DFT results

With Boltzmann equation in the hybrid HSE06, with N's mass set to 56, we obtain for CuHf₄N₂ (Cmcm) (temperature: 300, grain: 20, mass of: N, mass: 56.0) a HSE06-BTE average phonon linewidth normalized by frequency at 300 K with mass substitution on one element of 0.54 %, a relative coherence contribution to the lattice thermal conductivity at 300 K (BTE, HSE06, mass of one element modified) of 1.41 %, a relative contribution of four-phonon processes to the scattering of heat-carrying modes at 300 K, from the HSE06 Boltzmann transport equation with the atomic mass of one element modified of 2.3 % and a phonon mean free path at 50% cumulative lattice thermal conductivity at 300 K (BTE, HSE06, one element's mass changed) of 73.9 nm.
With Boltzmann equation in the hybrid HSE06, with Nd's mass set to 40, we obtain for pyrochlore neodymium hafnium oxide (temperature: 300, mass of: Nd, mass: 40.0) a HSE06-BTE average phonon linewidth normalized by frequency at 300 K with mass substitution on one element of 11.64 %.